gallium orthophosphate (GaPO₄) (space group I-4, No. 82) | PBEsol | VRH shear modulus G 18.50 GPa | Young's modulus (Voigt–Reuss–Hill average) 44.04 GPa | single-crystal elastic constant C11 55.76 GPa | single-crystal elastic constant C12 -10.77 GPa | single-crystal elastic constant C13 20.22 GPa